Within r2SCAN, CaCoAgGe in No. 129 (remark: metallic, and in good metals electrons carry most of the heat) is found to have a Pugh's ratio B/G of 2.83, a speed of longitudinal sound waves of 3.83 km/s, a shear wave velocity of 1.87 km/s, a mean sound velocity vm of 2.11 km/s, a Debye characteristic temperature of 233 K and a κL,min of 0.58 W/m·K.